Simulation summary

K3VO4 (space group I-42m), (100) facet, d_slab = 11.1 Å by HSE => mean nearest-neighbour distance 2.068 Å, separation of the film's two opposite outermost atomic planes 9.287 Å, minimum interatomic distance 1.699 Å
VFe4AlSi2 (space group R-3m), (11-20) surface, 3.9 Å film by r²SCAN (remark: doubtful) => mean nearest-neighbour distance 2.394 Å, separation of the film's two opposite outermost atomic planes 3.310 Å, minimum interatomic distance 2.378 Å
DyRh2Si2 (space group I4/mmm), (100) facet, d_slab = 4.0 Å by GGA-PBEsol => mean nearest-neighbour distance 2.436 Å, separation of the film's two opposite outermost atomic planes 2.246 Å, minimum interatomic distance 2.317 Å
Co3AgCu3 (space group R3m), (11-20) facet, d_slab = 5.1 Å by r²SCAN => mean nearest-neighbour distance 2.411 Å, separation of the film's two opposite outermost atomic planes 4.557 Å, minimum interatomic distance 2.302 Å